DFT results

crystal; symmetry; system; theory; E_surf [J m-2]
ZnHf₂Ge₂As₂(103) surface; P-4m2, no. 115; -; DFT-r2SCAN; 1.1
MoTc; P-3m1; (01-14) surface; r²SCAN+rVV10; 3.3
W₄Ta₅B₂(151) surface; Cmmm, no. 65; -; DFT-r2SCAN; 3.5
PdLi₂Si(112) surface; P4₂/mmc, no. 131; -; DFT-r2SCAN; 0.8